Relaxed structures from a DFT study of interstitial Zn at the Ga core of the perfect 60° dislocation in GaAs (F-43m)

They can include metastable forms and reference structures, such as a clean host or a free molecule. Learned potentials proposed many of the starting structures, and made any amorphous part.

The defect in the dipole's cell (As288Ga288Zn, charge +1), relaxed in r2SCAN:
577
Lattice="18.9511 -19.7375 -0.8986 22.6495 19.7375 0.508 0 0 16.0337" pbc="T T T"
As 24.803 -0.425 -0.214
Ga 27.034 0.49 -0.223
As 23.002 -3.708 0.013
Ga 18.329 -2.879 -0.004
Ga 25.302 -2.859 0.023
Zn 30.84 -0.719 -0.012
Ga 23.177 -6.171 0.141
As 16.092 -3.756 0.082
As 20.655 -16.857 0.206
Ga 23.033 -16.022 0.204
As 23.194 -13.555 0.235
As 25.607 -10.27 0.231
Ga 20.928 -9.452 0.221
As 20.87 -6.991 0.161
As 27.95 -6.908 0.209
Ga 16.264 -6.197 0.22
As 30.329 -3.343 0.178
Ga 16.138 -16.028 0.259
As 16.282 -13.577 0.323
Ga 25.557 -12.762 0.252
Ga 18.585 -12.738 0.262
As 18.624 -10.284 0.265
Ga 27.954 -9.435 0.272
Ga 30.303 -6.012 0.274
Ga 14.065 -9.489 0.383
As 14.008 -7.065 0.387
Ga 11.645 -3.02 0.409
As 11.138 -0.646 0.381
As 11.781 -10.301 0.51
Ga 33.029 -2.717 0.491
Ga 9.475 -6.371 0.619
As 7.162 -7.052 0.725
As 9.472 -3.989 0.744
As 40.455 -0.436 0.656
As 33.602 -0.278 0.688
Ga 36.016 0.454 0.655
As 36.48 2.878 0.829
Ga 5.176 -2.855 0.875
Ga 1.22 0.444 1.043
Ga 32.11 3.943 1.022
Ga 34.436 7.029 0.958
As 5.716 -0.439 1.071
Ga 8.138 0.333 1.065
As 8.825 2.746 1.138
As 32.122 6.336 1.062
As 29.882 3.082 1.196
Ga 29.813 10.278 1.166
Ga 11.357 3.454 1.268
As 11.315 6.006 1.252
Ga 13.65 6.926 1.331
Ga 27.555 7.082 1.261
As 13.657 9.451 1.278
As 27.518 9.5 1.267
Ga 25.334 13.589 1.34
Ga 25.437 3.743 1.437
As 18.402 6.153 1.414
As 25.306 6.189 1.368
Ga 20.708 6.981 1.413
As 20.669 9.443 1.38
Ga 16.004 10.269 1.35
Ga 22.973 10.281 1.355
As 23.03 12.739 1.38
As 16.072 12.758 1.351
Ga 18.433 13.555 1.393
As 25.51 16.041 1.418
As 14.441 -0.542 1.545
As 16.248 2.836 1.469
As 23.199 2.861 1.524
Ga 18.551 3.687 1.502
As 18.638 16.019 1.452
Ga 21.013 16.866 1.46
Ga 16.67 0.388 1.674
As 21.346 -0.44 1.76
Ga 23.601 0.421 1.751
Ga 30.256 0.772 1.845
As 28.148 -0.331 1.893
As 19.508 -3.717 2.023
Ga 21.784 -2.881 1.988
As 26.579 -3.659 2.068
Ga 14.928 -2.927 2.068
Ga 28.899 -2.72 2.134
Ga 19.545 -16.021 2.217
Ga 22.042 -12.733 2.239
As 22.092 -10.268 2.228
Ga 24.421 -9.453 2.226
As 17.416 -7.016 2.225
As 24.381 -6.979 2.162
Ga 19.695 -6.172 2.157
Ga 26.704 -6.134 2.193
As 17.21 -16.88 2.253
As 19.713 -13.563 2.26
Ga 15.178 -12.735 2.341
As 29.118 -10.312 2.296
Ga 17.481 -9.463 2.274
As 31.479 -6.875 2.316
As 15.197 -10.301 2.373
Ga 12.869 -6.27 2.408
Ga 33.862 -6.126 2.448
As 12.746 -3.857 2.394
Ga 10.637 -9.529 2.537
As 34.045 -3.641 2.525
As 10.612 -7.129 2.595
Ga 36.482 -2.86 2.565
As 37.01 -0.433 2.671
Ga 39.384 0.423 2.668
Ga 32.51 0.708 2.746
Ga 6.076 -6.209 2.753
Ga 8.464 -3.093 2.789
As 6.163 -3.777 2.854
Ga 35.452 3.776 2.854
As 35.536 6.2 2.94
As 2.286 -0.414 3.043
As 33.164 3.058 2.979
As 9.052 -0.726 3.091
Ga 4.66 0.439 3.074
As 5.211 2.866 3.105
Ga 7.657 3.624 3.137
Ga 30.985 7.105 3.09
As 30.962 9.508 3.146
Ga 28.756 3.896 3.195
As 7.762 6.116 3.162
As 28.704 6.307 3.244
Ga 10.14 6.894 3.236
As 12.666 2.708 3.311
Ga 12.487 10.322 3.261
Ga 26.392 10.307 3.287
As 26.427 12.743 3.33
Ga 13.146 0.238 3.428
Ga 14.985 3.639 3.429
As 14.876 6.126 3.359
As 21.877 6.16 3.424
Ga 17.204 6.966 3.404
Ga 24.156 7.008 3.374
As 17.18 9.444 3.364
As 24.111 9.458 3.354
Ga 19.509 10.262 3.383
As 19.576 12.729 3.397
Ga 21.905 13.564 3.393
Ga 24.442 16.891 3.437
As 19.758 2.858 3.534
As 26.577 2.93 3.459
Ga 22.032 3.704 3.512
As 22.108 16.023 3.457
As 17.888 -0.444 3.726
Ga 20.148 0.411 3.725
As 24.753 -0.434 3.821
Ga 26.952 0.516 3.808
As 23 -3.71 4.024
Ga 18.329 -2.879 4.005
Ga 25.303 -2.863 4.032
As 16.092 -3.755 4.091
As 20.653 -16.858 4.215
Ga 23.032 -16.023 4.213
As 23.193 -13.556 4.243
As 25.607 -10.271 4.24
Ga 20.926 -9.454 4.23
As 20.868 -6.993 4.171
As 27.955 -6.914 4.216
Ga 16.265 -6.196 4.229
Ga 23.174 -6.173 4.151
As 30.327 -3.419 4.188
Ga 16.124 -16.037 4.268
As 16.276 -13.584 4.332
Ga 25.556 -12.762 4.26
Ga 18.58 -12.742 4.27
As 18.622 -10.287 4.274
Ga 27.953 -9.434 4.281
Ga 30.293 -5.974 4.284
Ga 14.068 -9.485 4.391
As 14.01 -7.063 4.395
Ga 11.646 -3.02 4.417
As 11.139 -0.647 4.389
As 11.784 -10.294 4.518
Ga 32.874 -2.724 4.5
Ga 9.475 -6.372 4.626
As 7.163 -7.054 4.733
As 40.447 -0.436 4.666
As 33.524 -0.315 4.693
Ga 35.928 0.44 4.674
As 9.472 -3.989 4.752
As 36.463 2.864 4.837
Ga 5.178 -2.856 4.883
Ga 32.134 3.964 5.013
Ga 34.442 7.037 4.965
As 5.72 -0.44 5.078
Ga 8.141 0.333 5.073
Ga 1.214 0.444 5.052
As 8.826 2.746 5.146
As 32.129 6.353 5.069
As 29.889 3.136 5.188
Ga 29.814 10.275 5.173
Ga 11.357 3.454 5.276
As 11.315 6.006 5.261
Ga 13.649 6.926 5.339
Ga 27.558 7.075 5.266
As 13.657 9.45 5.286
As 27.521 9.495 5.276
Ga 25.432 3.756 5.45
As 18.402 6.152 5.423
As 25.304 6.198 5.381
Ga 20.708 6.982 5.422
As 20.669 9.443 5.389
Ga 16.003 10.272 5.358
Ga 22.973 10.281 5.365
As 23.031 12.738 5.388
As 16.067 12.761 5.36
Ga 18.429 13.555 5.402
Ga 25.335 13.588 5.35
As 25.512 16.04 5.427
As 16.247 2.837 5.478
As 23.199 2.864 5.537
Ga 18.549 3.687 5.512
As 18.637 16.02 5.465
Ga 21.01 16.865 5.471
As 14.44 -0.542 5.554
Ga 16.668 0.389 5.683
As 21.332 -0.441 5.781
As 28.253 -0.348 5.806
Ga 23.581 0.424 5.779
As 19.509 -3.717 6.033
Ga 21.785 -2.88 5.999
Ga 30.264 0.902 6.004
As 26.595 -3.651 6.074
Ga 14.928 -2.927 6.076
Ga 28.939 -2.758 6.127
Ga 19.541 -16.022 6.225
Ga 22.042 -12.732 6.247
As 22.093 -10.267 6.236
Ga 24.423 -9.451 6.233
As 17.416 -7.015 6.234
As 24.385 -6.975 6.17
Ga 19.694 -6.172 6.167
Ga 26.711 -6.131 6.196
As 17.204 -16.883 6.26
As 19.712 -13.563 6.268
Ga 15.179 -12.734 6.35
As 29.118 -10.313 6.303
Ga 17.482 -9.462 6.282
As 31.474 -6.88 6.314
As 15.198 -10.299 6.381
Ga 12.87 -6.269 6.417
As 12.746 -3.856 6.403
Ga 10.639 -9.526 6.546
Ga 33.853 -6.12 6.457
As 34.017 -3.636 6.503
As 10.613 -7.127 6.604
Ga 36.456 -2.861 6.568
As 36.982 -0.432 6.673
Ga 39.365 0.421 6.674
Ga 32.562 0.713 6.735
Ga 6.077 -6.21 6.761
Ga 8.465 -3.094 6.798
As 6.164 -3.778 6.863
Ga 35.457 3.781 6.86
As 35.537 6.204 6.948
As 2.292 -0.415 7.046
As 33.168 3.07 6.982
As 9.052 -0.727 7.1
Ga 4.664 0.439 7.079
As 5.212 2.866 7.113
Ga 7.658 3.624 7.144
Ga 30.995 7.109 7.099
Ga 28.76 3.908 7.212
As 7.762 6.115 7.17
Ga 10.14 6.894 7.244
As 30.964 9.511 7.156
As 12.665 2.708 7.32
As 28.713 6.315 7.257
Ga 12.486 10.325 7.268
Ga 26.394 10.303 7.296
As 26.428 12.74 7.339
Ga 13.144 0.239 7.436
Ga 14.984 3.639 7.438
As 14.875 6.125 7.368
As 21.877 6.162 7.434
Ga 17.203 6.966 7.412
Ga 24.155 7.012 7.387
As 17.179 9.443 7.371
As 24.11 9.46 7.364
Ga 19.509 10.261 7.391
As 19.576 12.727 7.403
Ga 21.905 13.563 7.401
Ga 24.445 16.89 7.445
As 19.757 2.86 7.544
As 26.593 2.921 7.456
Ga 22.032 3.707 7.522
As 22.111 16.021 7.463
As 17.882 -0.444 7.738
Ga 20.139 0.413 7.741
As 24.818 -0.425 7.808
Ga 27.043 0.507 7.763
As 23.009 -3.704 8.031
Ga 18.328 -2.878 8.014
Ga 25.315 -2.862 8.035
As 16.091 -3.755 8.1
As 20.654 -16.857 8.22
Ga 23.033 -16.022 8.219
As 25.608 -10.271 8.247
Ga 20.928 -9.451 8.238
As 20.872 -6.99 8.179
As 27.956 -6.915 8.223
Ga 16.265 -6.196 8.238
Ga 23.178 -6.168 8.158
As 30.333 -3.428 8.201
Ga 16.125 -16.036 8.276
As 16.277 -13.582 8.34
As 23.193 -13.555 8.251
Ga 25.557 -12.762 8.268
Ga 18.581 -12.741 8.279
As 18.624 -10.285 8.282
Ga 27.953 -9.434 8.288
Ga 30.298 -5.984 8.287
Ga 14.068 -9.485 8.4
As 14.009 -7.063 8.404
Ga 11.645 -3.02 8.427
As 11.139 -0.646 8.399
As 11.784 -10.295 8.527
Ga 32.876 -2.737 8.498
Ga 9.475 -6.372 8.636
As 7.163 -7.053 8.742
As 40.46 -0.44 8.657
As 33.502 -0.314 8.71
Ga 35.921 0.444 8.686
As 9.472 -3.989 8.761
As 36.462 2.867 8.846
Ga 5.179 -2.856 8.891
Ga 32.138 3.958 9.021
Ga 34.442 7.036 8.974
As 5.719 -0.44 9.086
Ga 8.14 0.333 9.081
Ga 1.222 0.443 9.051
As 32.13 6.348 9.079
As 8.826 2.746 9.154
As 29.904 3.099 9.195
Ga 29.814 10.277 9.182
Ga 11.356 3.454 9.285
As 11.314 6.006 9.269
Ga 13.649 6.927 9.347
Ga 27.561 7.072 9.279
As 13.656 9.449 9.293
As 27.522 9.493 9.286
As 18.4 6.154 9.432
As 25.31 6.19 9.386
Ga 20.706 6.983 9.431
As 20.668 9.444 9.397
Ga 16.002 10.269 9.364
Ga 22.972 10.282 9.375
As 23.031 12.738 9.397
As 16.068 12.756 9.362
Ga 18.428 13.553 9.407
Ga 25.335 13.589 9.357
As 25.513 16.04 9.434
As 16.246 2.837 9.487
As 23.208 2.863 9.541
Ga 18.548 3.688 9.521
Ga 25.446 3.745 9.455
As 18.634 16.016 9.459
Ga 21.009 16.863 9.473
As 14.437 -0.542 9.564
Ga 16.664 0.389 9.694
As 21.354 -0.437 9.777
As 28.272 -0.351 9.819
Ga 23.612 0.424 9.766
As 19.511 -3.715 10.04
Ga 21.787 -2.878 10.003
As 26.6 -3.651 10.082
Ga 14.927 -2.926 10.085
Ga 28.946 -2.763 10.136
Ga 30.279 0.891 10.117
Ga 19.546 -16.02 10.231
As 22.094 -10.266 10.245
Ga 24.424 -9.449 10.241
As 17.418 -7.014 10.242
As 24.387 -6.973 10.178
Ga 19.696 -6.17 10.174
Ga 26.714 -6.131 10.202
As 17.212 -16.88 10.265
As 19.714 -13.562 10.276
Ga 22.044 -12.731 10.255
As 29.118 -10.313 10.311
Ga 17.484 -9.461 10.291
As 31.476 -6.881 10.322
Ga 15.182 -12.732 10.358
As 15.199 -10.297 10.39
Ga 12.87 -6.269 10.425
As 12.746 -3.857 10.412
Ga 33.857 -6.13 10.459
As 34.031 -3.649 10.497
Ga 10.638 -9.527 10.554
As 10.612 -7.128 10.613
Ga 36.471 -2.868 10.569
As 37.031 -0.442 10.649
Ga 39.398 0.421 10.664
Ga 6.076 -6.209 10.77
Ga 8.464 -3.093 10.807
Ga 32.604 0.722 10.778
As 6.163 -3.778 10.872
Ga 35.465 3.787 10.872
As 33.174 3.083 10.999
As 35.54 6.208 10.959
As 9.05 -0.726 11.109
As 2.289 -0.414 11.053
Ga 4.662 0.439 11.087
As 5.212 2.866 11.12
Ga 30.994 7.109 11.107
Ga 7.658 3.624 11.153
Ga 28.776 3.886 11.229
As 7.762 6.116 11.178
As 30.963 9.511 11.164
As 12.665 2.708 11.329
As 28.719 6.298 11.265
Ga 10.14 6.894 11.252
Ga 12.486 10.324 11.276
Ga 26.393 10.306 11.303
As 26.427 12.742 11.347
Ga 13.143 0.239 11.446
Ga 14.983 3.64 11.447
As 14.875 6.126 11.376
As 21.878 6.16 11.44
Ga 17.203 6.967 11.421
Ga 24.158 7.006 11.392
As 17.179 9.444 11.379
As 24.111 9.456 11.371
Ga 19.508 10.262 11.4
As 19.576 12.728 11.41
Ga 21.904 13.564 11.409
As 19.76 2.859 11.55
As 26.598 2.916 11.465
Ga 22.036 3.704 11.528
As 22.11 16.023 11.468
Ga 24.444 16.892 11.451
As 17.89 -0.443 11.742
Ga 20.15 0.412 11.74
As 24.809 -0.429 11.813
Ga 27.029 0.5 11.766
As 23.005 -3.706 12.037
Ga 18.33 -2.878 12.021
Ga 25.309 -2.865 12.038
As 16.093 -3.754 12.108
As 20.656 -16.856 12.228
Ga 23.034 -16.022 12.228
Ga 20.929 -9.451 12.246
As 20.871 -6.99 12.187
As 27.958 -6.912 12.231
Ga 16.266 -6.195 12.246
Ga 23.178 -6.17 12.165
As 30.341 -3.422 12.211
Ga 16.136 -16.032 12.284
As 16.281 -13.58 12.348
As 23.194 -13.555 12.259
Ga 25.558 -12.761 12.276
Ga 18.585 -12.739 12.288
As 18.625 -10.284 12.29
As 25.609 -10.27 12.256
Ga 27.954 -9.433 12.296
Ga 30.299 -5.981 12.292
Ga 14.068 -9.484 12.409
As 14.01 -7.062 12.413
Ga 11.645 -3.02 12.435
As 11.137 -0.647 12.408
As 11.784 -10.294 12.537
Ga 32.904 -2.755 12.491
Ga 9.475 -6.372 12.644
As 33.651 -0.364 12.657
As 40.46 -0.436 12.668
Ga 36.024 0.437 12.667
As 7.162 -7.054 12.75
As 9.471 -3.99 12.77
Ga 5.176 -2.855 12.9
As 36.478 2.869 12.852
Ga 32.13 3.973 13.028
Ga 34.443 7.038 12.985
As 5.716 -0.439 13.095
Ga 8.137 0.333 13.09
Ga 1.222 0.444 13.061
As 32.128 6.359 13.092
As 8.825 2.746 13.163
As 29.899 3.116 13.247
Ga 29.813 10.275 13.191
Ga 11.356 3.454 13.293
As 11.314 6.007 13.278
Ga 27.559 7.071 13.282
As 13.656 9.451 13.302
As 27.521 9.492 13.289
As 18.401 6.153 13.439
As 25.309 6.185 13.393
Ga 13.649 6.927 13.356
Ga 20.708 6.982 13.438
As 20.668 9.444 13.405
Ga 16.003 10.27 13.374
Ga 22.972 10.281 13.381
As 23.03 12.738 13.405
As 16.069 12.758 13.372
Ga 18.43 13.553 13.416
Ga 25.334 13.59 13.366
As 25.51 16.042 13.443
As 16.247 2.837 13.494
As 23.207 2.862 13.547
Ga 18.55 3.687 13.527
Ga 25.448 3.739 13.467
As 18.644 16.017 13.466
Ga 21.016 16.866 13.48
As 14.441 -0.541 13.57
Ga 16.669 0.388 13.699
As 21.351 -0.439 13.783
As 28.264 -0.333 13.825
Ga 23.607 0.422 13.775
Ga 30.358 0.827 13.909
As 19.51 -3.716 14.048
Ga 21.786 -2.879 14.012
As 26.578 -3.654 14.091
Ga 14.928 -2.926 14.093
Ga 28.903 -2.746 14.106
Ga 19.55 -16.019 14.241
Ga 24.424 -9.45 14.249
As 24.385 -6.974 14.186
Ga 19.696 -6.171 14.182
Ga 26.711 -6.132 14.208
As 17.216 -16.878 14.276
As 19.716 -13.561 14.285
Ga 22.045 -12.731 14.264
As 22.094 -10.266 14.253
As 29.118 -10.311 14.32
Ga 17.482 -9.462 14.299
As 17.417 -7.015 14.251
As 31.482 -6.874 14.326
Ga 15.18 -12.735 14.366
As 15.198 -10.3 14.398
Ga 12.87 -6.269 14.434
As 12.746 -3.857 14.42
Ga 33.866 -6.13 14.475
As 34.051 -3.645 14.501
Ga 10.637 -9.526 14.564
As 10.613 -7.128 14.622
Ga 36.492 -2.864 14.577
Ga 32.738 0.71 14.64
As 37.042 -0.44 14.677
Ga 39.405 0.423 14.685
Ga 6.075 -6.209 14.778
Ga 8.463 -3.093 14.815
As 6.162 -3.777 14.88
Ga 35.463 3.776 14.877
As 33.161 3.082 15.001
As 35.538 6.2 14.966
As 9.05 -0.726 15.117
As 2.285 -0.413 15.065
Ga 4.66 0.439 15.098
As 5.211 2.867 15.13
Ga 30.985 7.109 15.122
Ga 7.657 3.624 15.162
As 7.762 6.117 15.187
As 30.963 9.511 15.174
As 12.666 2.708 15.336
Ga 28.76 3.906 15.269
As 28.704 6.315 15.275
Ga 10.14 6.895 15.261
Ga 12.487 10.323 15.286
Ga 26.393 10.304 15.309
As 14.876 6.126 15.384
As 21.878 6.159 15.448
Ga 17.204 6.966 15.429
Ga 24.158 7.006 15.399
As 17.18 9.444 15.388
As 24.111 9.456 15.378
Ga 19.509 10.262 15.408
As 19.576 12.729 15.42
As 26.427 12.741 15.354
Ga 21.905 13.565 15.417
Ga 13.145 0.239 15.453
As 26.592 2.91 15.479
Ga 14.985 3.639 15.455
Ga 22.035 3.703 15.535
As 22.108 16.024 15.48
Ga 24.443 16.892 15.461
As 19.759 2.858 15.557
As 17.889 -0.445 15.75
Ga 20.149 0.411 15.747
